Simulation summary

| formula | space group | functional | remark | ΔH_mix relative to ScN (Fm-3m) and GaN (Fm-3m) [meV atom⁻¹] |
|---|---|---|---|---|
| ordered Sc₀.₇₅Ga₀.₂₅N | Pm-3m | PBE | doubtful: it includes the strain energy of another functional's geometry | 55.67 |